compound	case	functional	remark	SD over atoms of the O 1s chemical shift (initial state) [eV]	most negative deviation of the initial-state oxygen 1s binding energy from its mean [eV]	max. initial-state O 1s BE shift (vs. the mean of these O atoms) [eV]
amorphous In-Ga oxide (In:Ga = 2:1)	108 O atoms, defect-free, quenched sample 5	DFT (r2SCAN)	not checked against measurements; a learned potential made the glass	0.37	-0.74	0.93